{"compound": "Rh1 Sb1 Se3", "space_group": "Pnma", "method": "r2SCAN meta-GGA", "E_above_hull [meV atom⁻¹]": 24, "cohesive energy (E_coh) [eV per atom]": 3.54, "crystal density [g/cm³]": 6.63, "SOC-corrected formation energy [eV per atom]": -0.425}
{"compound": "Sr2Bi4Sb", "space_group": "Fmmm", "method": "r²SCAN+rVV10", "absorptive part of the interband relative permittivity at 3 eV": 4.4, "absorptive part of the interband relative permittivity at 5 eV": 5.4}